Crystal  Symmetry  Method  Result
orthorhombic CmTiO$_{3}$  Pnma, no. 62  r2SCAN  formation enthalpy -3.40 eV per atom
rhombohedral Ta$_{3}$W$_{2}$B$_{12}$  R$\bar{3}$m, no. 166  r2SCAN  mean atomic volume 9.2 Å³/atom